- AuCu3-type YIn3 (Pm-3m), +1% biaxial strain in the (001) plane: PET-OMat-S (machine-learned potential) energy relative to the unstrained cell 0.938 meV/atom, mean in-plane stress, positive in tension 0.583 GPa
- bcc tantalum, -0.5% biaxial strain in the (001) plane: r2SCAN resistivity from phonons at 300 K (in the basal plane) 14.09 μΩ cm, resistivity from phonons at 300 K (along c) 14.37 μΩ cm, electron-phonon coupling constant λ 1.019, electrons' mean free path at 300 K 3.389 nm; vs experimental value: unstrained Ta (Im-3m): electron–phonon coupling constant = 0.65 (by McMillan's formula, from Tc and Debye temperature, mu* = 0.13); unstrained Ta (bcc, Im-3m): resistivity = 12.45 μΩ cm (298 K)
- monoclinic AlGa2P2As (Cm, no. 8): PET-OMat-S+D3(BJ) (machine-learned potential) volume 21.0 Å³/atom
- 3R-RhCuO2: PBEsol bulk modulus 188 GPa
- cubic calcium fluoride: PET-OMat-S (machine-learned potential) mean lattice thermal conductivity at 300 K 6.834 W/(m K), mean lattice thermal conductivity at 300 K with a single isotope of each element 6.859 W/(m K); vs experimental value: thermal conductivity = 10 W/(m K) (cubic)
- tetragonal CaRbSb (P4/nmm, no. 129): PBEsol formation energy -0.81 eV/atom
- half-Heusler NiTiSi: PBE formation energy -0.77 eV/atom
- hexagonal VTaC2 (P-6m2, no. 187): PBEsol bulk modulus 301 GPa